Computed values

- SnPS$_{3}$ (space group R$\bar{3}$), atomically thin sheet, N = 2 layers: PBE0@PBE EA 3.5 eV